Calculated properties

We ran PET-OMat-S (machine-learned potential) on intermetallic AgAl (001) (space group P21/m) (6.6 Å thick layer) and found that its surface energy is 0.7 J/m².